First-principles data

Within PBEsol, sulfurous anhydride (space group P4_32_12, tetragonal) (remark: doubtful) is found to have an a-axis lattice constant of 5.766 Å, a length of lattice vector c of 7.185 Å and an average S-site bond length (4 nearest neighbors) of 2.056 Å.